Simulation summary

trigonal Ag1 Au2 Cu2 In4 Pd3 [P3m1, No. 156] was studied in r2SCAN meta-GGA (remark: doubtful: the cell and its end members may not have kept one structure), where its E_mix (ref. Pd3AgCu4In4 and Pd3AgAu4In4, both P3m1) equals -8.595 meV/atom.